DFT-r2SCAN predicts that PdS₂ (palladium disulfide) [No. 58] has a plasma frequency of 4.45 eV, a rms Fermi velocity of 5.40 ×10⁵ m/s, a resistivity times mean free path of 14.7 ×10⁻¹⁶ Ω m², a lowest plasma frequency of 4.06 eV, a highest plasma frequency of 4.92 eV and a resistivity times mean free path along best axis of 11.7 ×10⁻¹⁶ Ω m².
DFT-r2SCAN predicts that TaRu3Al2 [P4/mmm] has a permittivity at 633 nm (ε1) of 16 and a permittivity at 633 nm (ε2) of 18.
DFT-r2SCAN gives Sr₂Au₃Ga₄Al [No. 115] an interband ε2 (3 eV) of 8.7 and an interband ε2 (5 eV) of 5.6.
DFT-r2SCAN predicts that Pd₈ZnSi₂ [No. 12] has a permittivity at 633 nm (ε1) of -4.0 and a permittivity at 633 nm (ε2) of 17.
DFT-r2SCAN predicts that Ba₄AmO₅ [No. 79] has a nearest neighbours (Am–O) of 2.25 Å and a nearest neighbours (Ba–O) of 2.70 Å.
r2SCAN+rVV10 gives CaAcAsTe [No. 160] a band centre from the valence band top (filled shells, As 4p) of -0.92 eV, an electrons per atom (filled shells, Te 5s) of 1.7, a band centre from the valence band top (filled shells, Te 5s) of -10.30 eV, an electrons per atom (filled shells, Te 5p) of 4.9 and a band centre from the valence band top (filled shells, Te 5p) of -1.95 eV.
DFT-r2SCAN gives LaAu₄Si₂ [No. 65] a permittivity at 633 nm (ε1) of -2.1 and a permittivity at 633 nm (ε2) of 15.
DFT-r2SCAN predicts that PtAu₂Zn [No. 99] has an interband ε2 (0.5 eV) of 39, an interband ε2 (0.75 eV) of 37, an interband ε2 (1 eV) of 28, an interband ε2 (1.25 eV) of 25, an interband ε2 (1.5 eV) of 14 and an interband ε2 (2 eV) of 10.